Ta$_{6}$Mo (I4/mmm, No. 139), P = 3 GPa / PBEsol / calculated band gap: 0.00 eV
LuTi3N4 (P63/mmc) / HSE12s / calculated band gap: 0.00 eV
Ta3Nb4C2N5 (R3m) / TASK / calculated band gap: 0.00 eV
ErSnO (P4/nmm, No. 129) / HSE06 / calculated band gap: 0.00 eV